DFT results

Nd₂Te₄O₁₁ (space group C2/c) by r²SCAN shifted to the HSE06 gap -> principal refractive index at 589 nm (axis inclined 46° to c) 1.98, n (E ∥ b, λ = 589 nm) 2.12, refractive index at 589 nm for light polarized at 31° to a 2.23
C₁₃H₁₈N₄O₃ (space group C2/c) by r²SCAN+rVV10 -> atomic volume 8.7 Å^3/atom
Ac₂GaAlO₆ (space group Fm-3m) by r2SCAN -> nearest-neighbour Al–O distance 1.92 angstrom, nearest-neighbour Ga–O distance 1.99 angstrom, nearest-neighbour Ac–O distance 2.76 angstrom
ZnCo3O7 (space group R-3) by r²SCAN+U -> mn* parallel to the (001) plane 4.1 m_0, electron effective mass me* along the c direction 26 m_0
Na₂UZr₂S₆ (space group C2/m) by r2SCAN -> calculated E_gap 0.00 eV
GaAl₄Sb₅ (space group Imm2) by r²SCAN+rVV10 -> bulk elastic modulus 57 GPa
SrCu₂Ag₃ (space group P6/mmm) by r2SCAN -> real part of the dielectric constant at a wavelength of 633 nm -13, imaginary dielectric function ε2(633 nm) 6.2
Ti₂NiIr (space group Fm-3m) by r2SCAN -> reflectance at a wavelength of 450 nm 50 %, reflectance at a wavelength of 550 nm 45 %, reflectance at a wavelength of 633 nm 38 %, reflectance at a wavelength of 650 nm 38 %
Ir₂CuSn₄ (space group R-3m) by r2SCAN -> Ir 5d partial density of states at the Fermi level per eV per Ir atom 0.41, Cu 3d partial density of states at the Fermi level per eV per Cu atom 0.12, Sn 5s partial density of states at the Fermi level per eV per Sn atom 0.059, Sn 5p partial density of states at the Fermi level per eV per Sn atom 0.32
InSn4 (space group Cmmm) by r2SCAN -> hyperbolic spectral bandwidth Δ(ħω) 0.00 eV, average interband ε₂ between 800 and 2500 nm 56
BaSr2RhO5 (space group Immm) by r2SCAN -> elastic modulus c11 268 GPa, elastic modulus c12 53.8 GPa, elastic modulus c13 68.1 GPa, elastic modulus c22 203 GPa, elastic modulus c23 65.6 GPa, elastic modulus c33 224 GPa
V₂PtN (space group Cmcm) by r2SCAN -> V 3d partial density of states at the Fermi level per eV per V atom 1.12, Pt 5d partial density of states at the Fermi level per eV per Pt atom 0.31, N 2p partial density of states at the Fermi level per eV per N atom 0.079
PdPt₂Ag (space group P4/mmm) by r2SCAN -> DOS at the Fermi level (SOC included) 1.02 per eV per atom
MoNi2Pd (space group P4/mmm) by r2SCAN -> Bader volume averaged over Mo sites 13.5 Å³, Bader volume averaged over Ni sites 11.4 Å³, Bader volume averaged over Pd sites 15.0 Å³
Sc₄Pt₂AgGa (space group R-3m) by r2SCAN -> n(Sc 3d) per atom summed over filled states 1.8, normalized first moment of the occupied Sc 3d projected density of states about EF -2.45 eV, n(Pt 5d) per atom summed over filled states 9.0, normalized first moment of the occupied Pt 5d projected density of states about EF -3.75 eV, n(Ag 4d) per atom summed over filled states 9.7, normalized first moment of the occupied Ag 4d projected density of states about EF -5.68 eV
CuAu7Al2 (space group I4/mmm) by r2SCAN -> color coordinate L* 91, a* -1, colour coordinate b* 12, chroma in the CIE L*a*b* colour space 12